Calculations on H2O2 on the fluorinated (111) surface of bixbyite In2O3 carrying 3.4 bridging F atoms per nm² (molecular adsorption, coverage 0.56 nm⁻²) with rev-vdW-DF2//r2SCAN+rVV10 (remark: not checked against measurements) yield a binding energy to the surface (negative if bound) of -1.16 eV.